Simulation summary

Q: What does r²SCAN give for cation-codoped polar orthorhombic HfO₂ containing Gd (12.5% of cation sites) and Ta (12.5% of cation sites) (stress-free, one quasi-random Hf24Gd4Ta4O64 cell, uniform polarization reversal through the tetragonal structure) (remark: not checked against measurements)?
A: The ΔE(reversed − initial), same dopant site occupancy is -3.9 meV per formula unit and the half the switched polarization along c is 50.6 μC/cm2.

Q: What does r²SCAN+rVV10 give for charge-compensated La/Y co-doped polar orthorhombic Hf₀.₅Zr₀.₅O₂ (Pca2_1) with La on 3.12% and Y on 3.12% of cation sites and vacancies on 1.56% of O sites (stress-free, one quasi-random Hf15Zr15LaYO63 cell, uniform polarization reversal with the polar and spacer layers swapping roles) (remark: not checked against measurements)?
A: The ΔE(reversed − initial), same dopant site occupancy is 17.1 meV per formula unit and the half the switched polarization along c is 47.9 μC/cm2.

Task: estimate the r²SCAN+rVV10 result for cation-codoped polar orthorhombic Hf₀.₅Zr₀.₅O₂ containing In (6.25% of cation sites) and Ta (6.25% of cation sites) (stress-free, one quasi-random Hf14Zr14In2Ta2O64 cell, uniform polarization reversal with the polar and spacer layers swapping roles) (remark: not checked against measurements).
Answer: ΔE(reversed − initial), same dopant site occupancy 0.5 meV per formula unit and half the switched polarization along c 53.7 μC/cm2

Task: estimate the r²SCAN+rVV10 result for cation-codoped polar orthorhombic ZrO₂ containing Lu (6.25% of cation sites) and Ta (6.25% of cation sites) (stress-free, one quasi-random Zr28Lu2Ta2O64 cell, uniform polarization reversal with the polar and spacer layers swapping roles) (remark: not checked against measurements).
Answer: ΔE(reversed − initial), same dopant site occupancy -1.3 meV per formula unit and half the switched polarization along c 53.6 μC/cm2